ZrNbC2 (11-20) (space group R-3m) (9.6 Å thick) was studied in DFT-PBE, where its calculated band gap equals 0.00 eV.
Within HSEsol, the (11-20) surface of SnSi3 (space group R3m) (6.1 Å film, hydrogen-capped) is found to have a conduction band minimum below the vacuum level of 3.20 eV.
Within DFT-PBEsol, PbGeCSi (11-20) (space group R3m) (7.7 Å thick) (remark: doubtful: it includes the strain energy of another functional's geometry) is found to have an E_surf of 0.89 J/m².
Within PBEsol+D3(BJ), MgZnSe2 (11-20) (space group R3m) (6.1 Å thick) (remark: doubtful: it includes the strain energy of another functional's geometry) is found to have an E_surf of 0.69 J/m².